DFT results

| compound | symmetry | case | functional | remark | result |
|---|---|---|---|---|---|
| NiAgSn6 | P-3 | - | DFT-PBEsol | - | density of states within about 0.4 eV of the Fermi level 0.446 states/eV per atom; highest zone-centre vibration of the computed cell 221.1 cm⁻¹; energy relative to the R-3 order 22.23 meV/atom |
| Ti4MoWSe2Te10 | Cm | - | DFT-r2SCAN | - | density of states within about 0.4 eV of the Fermi level 0.695 states/eV per atom |
| HgSnBi2 | Fm-3m | - | DFT-HSE06 | - | density of states within about 0.4 eV of the Fermi level 0.497 states/eV per atom |
| Ge4P5N3 | R3 | - | DFT-r2SCAN | - | density of states within about 0.4 eV of the Fermi level 0.170 states/eV per atom |
| HfVSe3Te | Pm | spins alternating (001) planes | DFT (LDA) | - | density of states within about 0.4 eV of the Fermi level 0.624 states/eV per atom; spin polarisation near the Fermi level 8.69 %; largest spin moment on one atom 1.148 μB |
| HfTa2Pt2S10 | C2/m | at 4.5 GPa | DFT (LDA) | - | density of states within about 0.4 eV of the Fermi level 0.275 states/eV per atom |
| Cu4Ag2Al9 | C2/m | +1.5% uniaxial strain along [010] | N12 | - | density of states within about 0.4 eV of the Fermi level 0.327 states/eV per atom; energy relative to the unstrained cell 1.138 meV/atom; uniaxial stress, positive in tension 1.802 GPa |
| Nb3Mo2WC2N4 | Cm | - | r²SCAN+rVV10 | - | density of states within about 0.4 eV of the Fermi level 0.289 states/eV per atom |
| Rh4Co4Hg4Al3Ga | P-43m | at 3 GPa | DFT-r2SCAN | doubtful: the average over energy may be far from the value at the Fermi level itself, and can even change the other way | density of states within about 0.4 eV of the Fermi level 0.557 states/eV per atom |
| Ca2Ag8BiSb | P-4m2 | - | DFT-r2SCAN | - | density of states within about 0.4 eV of the Fermi level 0.335 states/eV per atom |
| Ba3Nb2TiO9 | P-3m1 | at 10 GPa | DFT-HSE06 | - | density of states within about 0.4 eV of the Fermi level 0.193 states/eV per atom |
| Ta3Nb2CrC6 | P3m1 | -3% uniaxial strain along [1-100] | DFT-PBEsol | - | density of states within about 0.4 eV of the Fermi level 0.405 states/eV per atom; spin polarisation near the Fermi level 16.27 %; largest spin moment on one atom 1.549 μB; energy relative to the unstrained cell 14.80 meV/atom; uniaxial stress, positive in tension -14.79 GPa |
| Nb2Re2S5Te3 | P3m1 | - | rev-vdW-DF2 | - | density of states within about 0.4 eV of the Fermi level 0.740 states/eV per atom |
| Sn9Si7 | P3m1 | - | DFT (LDA) | - | density of states within about 0.4 eV of the Fermi level 0.165 states/eV per atom |
| Co5Si | Cmmm | spins ferromagnetic | MGGAC | - | density of states within about 0.4 eV of the Fermi level 0.518 states/eV per atom; spin polarisation near the Fermi level -34.40 %; largest spin moment on one atom 1.704 μB |
| TiCr2AlC2 | P63/mmc | +1.12% shear strain between [11-20] and [0001] | DFT-r2SCAN | - | density of states within about 0.4 eV of the Fermi level 0.509 states/eV per atom; spin polarisation near the Fermi level 31.24 %; largest spin moment on one atom 1.570 μB |
| ZrMo3S8 | Imm2 | +2% biaxial strain in the (010) plane, other dimensions held | rev-vdW-DF2 | doubtful: the average over energy may be far from the value at the Fermi level itself, and can even change the other way | density of states within about 0.4 eV of the Fermi level 0.323 states/eV per atom |
| C10H6As4O4 | Fmmm | +2.4% biaxial strain in the (001) plane | MS-PBEl | - | density of states within about 0.4 eV of the Fermi level 0.052 states/eV per atom |
| ZrMoSi | Pnma | +1.5% biaxial strain in the (001) plane, other dimensions held | DFT-PBEsol | - | density of states within about 0.4 eV of the Fermi level 0.487 states/eV per atom; energy relative to the unstrained cell 9.743 meV/atom; mean in-plane stress, positive in tension 6.255 GPa |
| La2Y3PdPt | P-1 | +1.5% biaxial strain in the (001) plane, other dimensions held | DFT-PBEsol | - | density of states within about 0.4 eV of the Fermi level 1.192 states/eV per atom; energy relative to the unstrained cell 4.537 meV/atom; mean in-plane stress, positive in tension 1.743 GPa |
| Sr2LuInTe4 | Imma | C2/m order with 62% unlike pairs | DFT-r2SCAN | - | density of states within about 0.4 eV of the Fermi level 0.156 states/eV per atom; energy relative to the P2/m order with 46% unlike pairs -4.691 meV/atom |
| CrSn12 | Im-3 | - | DFT (LDA) | - | density of states within about 0.4 eV of the Fermi level 0.546 states/eV per atom; spin polarisation near the Fermi level 2.18 %; largest spin moment on one atom 3.569 μB |
| Sr4Pd8Bi3Sb | Fmm2 | +3% biaxial strain in the (010) plane | r²SCAN+SOC | - | density of states within about 0.4 eV of the Fermi level 0.441 states/eV per atom |
| U4B3C5 | Pmm2 | +2.4% uniaxial strain along [100] | SG4 | - | density of states within about 0.4 eV of the Fermi level 1.205 states/eV per atom |